Formula & Symmetry & Functional & Volume [Å^3/atom] \\
\hline
Ca2SnGeP4 & #82 & mBEEF & 25.5 \\